Calculated properties

[harmonic transition-state theory on r2SCAN+rVV10//rev-vdW-DF2] dissociation of adsorbed Ru(cyclo[CCHCHCHCHCH]) into Ru* and cyclo[CCHCHCHCHCH]* on Ru(10-15) (remark: the same calculation in rev-vdW-DF2 missed its lab check on barriers; no saddle, and the path may rise further): log10 of the forward rate constant in s⁻¹ (200 °C) = 8.8, log10 of the forward rate constant in s⁻¹ (300 °C) = 9.4, log10 of the forward rate constant in s⁻¹ (400 °C) = 9.9, log10 of the backward rate constant in s⁻¹ (300 °C, per site at unit coverages) = 8.4
[harmonic transition-state theory on optB88-vdW//rev-vdW-DF2] Al(CH3)F* → Al(CH3)* + F* on Mo(111) (remark: the same calculation in rev-vdW-DF2 missed its lab check on barriers): log10 of the forward rate constant in s⁻¹ (200 °C) = 6.9, log10 of the forward rate constant in s⁻¹ (300 °C) = 8.0, log10 of the forward rate constant in s⁻¹ (400 °C) = 8.7, log10 of the backward rate constant in s⁻¹ (300 °C, per site at unit coverages) = 10.6